Simulation summary

C10H18O4Sn2(01-1) slab [P-1, No. 2], top layer H, then 2 H (out of 3 H), C, half a plane of H, Sn, HC, H (out of 3 H), C, H, 2 H and H, from the bulk band edges
functional: r2SCAN+rVV10
electron affinity χ: 1.30 eV

Mn2Fe(CN)6 (manganese(II) hexacyanoferrate(II)) [P-31m, No. 162], (10-10) facet, top layer 2 N, then Mn, from the bulk band edges
functional: HSE06
electron affinity χ: 2.05 eV

gamma-selenium dioxide(010) slab, top layer half a plane of O, then Se (out of SeO), O (out of SeO), O, half a plane of O and Se, from the bulk band edges
functional: HSE06
electron affinity χ: 3.72 eV

AgAuF4 [I4/mcm], (112) surface, ending in F over 2 F, from the bulk band edges
functional: HSE06
electron affinity χ: 5.80 eV

skutterudite Co2Ge3S3(10-11) slab [R-3, No. 148], top layer GeS2, then Ge, from the bulk band edges
functional: r2SCAN
electron affinity χ: 3.99 eV

CaFe2O4 [Pnma], (001) surface, ending in O over O and Ca, from the bulk band edges
functional: r2SCAN+U
electron affinity χ: 3.94 eV

SbO(SO4) [P-1, No. 2], (001) facet, top layer half a plane of Sb, then O, from the bulk band edges
functional: r2SCAN
electron affinity χ: 4.50 eV

MgB2C2 [Cmce], (111) surface, ending in B over C, B, C and BC, from the bulk band edges
functional: r2SCAN
electron affinity χ: 3.38 eV

strontium magnesium cobalt fluoride (SrMgCoF6) [P-31c, No. 163], (10-11) facet, top layer F (out of SrF2), then Co and F, from the bulk band edges
functional: r2SCAN+U
electron affinity χ: 2.60 eV

Ag3Sn2Ge3P6(211) slab [I-43m, No. 217], top layer Ag, then 2 Sn, P, 2 P and Ge2P4, from the bulk band edges
functional: HSE06
electron affinity χ: 4.81 eV

calcium aluminum nitride (Ca3Al2N4) [C2/c, No. 15], (100) facet, top layer half a plane of Ca, then CaN, from the bulk band edges
functional: HSE06
electron affinity χ: -1.29 eV

KCaBe2(BO3)2F(0001) slab [P-31c, No. 163], top layer KF, then Be, from the bulk band edges
functional: HSE06
electron affinity χ: -1.57 eV

AuV2S4 [Imm2], (031) surface, ending in V over S and S, from the bulk band edges
functional: r2SCAN
electron affinity χ: 5.35 eV

Hf3GeO8(112) slab [I-42m, No. 121], top layer O, then O and 2 O, from the bulk band edges
functional: r2SCAN
electron affinity χ: 2.33 eV

MnW2Se2S4(100) slab [Pc, No. 7], top layer Se, then Mn, from the bulk band edges
functional: r2SCAN+rVV10
electron affinity χ: 4.53 eV

BeS (beryllium sulfide) [P42/mnm, No. 136], (110) facet, top layer half a plane of Be2S2, then Be, from the bulk band edges
functional: HSE06
electron affinity χ: 2.75 eV

IrF3 (iridium trifluoride) [R-3c, No. 167], (10-11) facet, top layer half a plane of Ir, then F, from the bulk band edges
functional: r2SCAN
electron affinity χ: 5.55 eV

FeB2 (iron diboride) [Pnma, No. 62], (110) facet, top layer B, then FeB, from the bulk band edges
functional: r2SCAN
electron affinity χ: 4.10 eV

yttrium bismuth oxide (YBiO4) [C2/c, No. 15], (021) facet, top layer half a plane of O, then O, half a plane of O and O, from the bulk band edges
functional: HSE06
electron affinity χ: 5.19 eV

Ba3ZnNb2O9 (barium zinc niobate) [P-3m1, No. 164], (01-12) facet, top layer half a plane of O, then BaNbO, from the bulk band edges
functional: r2SCAN
electron affinity χ: 2.42 eV

Li2GeO3 (lithium metagermanate) [Cmc21, No. 36], (110) facet, top layer LiO, then LiGeO, from the bulk band edges
functional: r2SCAN
electron affinity χ: 2.22 eV

Ba3Si6O9N4(10-10) slab [P3, No. 143], top layer O, then SiO, from the bulk band edges
functional: HSE06
electron affinity χ: 0.83 eV

Ho2Zn(SO4)2(TeO3)2(001) slab [P-1, No. 2], top layer half a plane of Zn, then O, from the bulk band edges
functional: HSE06
remark: 4f levels left out
electron affinity χ: 1.55 eV

Bi3FeO7 [P21], (100) surface, ending in 2 Bi over O, from the bulk band edges
functional: r2SCAN+U
electron affinity χ: 4.05 eV

yttrium tungsten nitride (YWN3) [C2/c, No. 15], (001) facet, top layer N, then 2 N, from the bulk band edges
functional: r2SCAN
electron affinity χ: 3.43 eV

vacancy-ordered double perovskite rubidium hexachlorozirconate(110) slab, top layer half a plane of Cl, then Rb2ZrCl2, from the bulk band edges
functional: r2SCAN+rVV10
electron affinity χ: 3.70 eV

PbSb2Te4(10-14) slab [R-3m, No. 166], top layer Te, then Sb, from the bulk band edges
functional: HSE06
electron affinity χ: 4.16 eV

Sc2GeO5(110) slab [C2/c, No. 15], top layer O, then Ge, from the bulk band edges
functional: r2SCAN
electron affinity χ: 2.94 eV

lithium tantalum niobium oxide (Li4TaNb3O12) [R3, No. 146], (10-10) facet, top layer 4 O, then Li4TaNb3O4, from the bulk band edges
functional: HSE06
electron affinity χ: 4.07 eV

Cu2V2O7 [P-1], (001) surface, ending in Cu over O, from the bulk band edges
functional: HSE06
electron affinity χ: 4.38 eV

CaZn3(CO3)4(10-11) slab [R32, No. 155], top layer 2 O, then Zn, from the bulk band edges
functional: HSE06
electron affinity χ: 2.08 eV

cobalt tin telluride (Co2Sn3Te3) [R-3, No. 148], (01-12) facet, top layer Te, then Sn3Te2, from the bulk band edges
functional: HSE06
electron affinity χ: 3.79 eV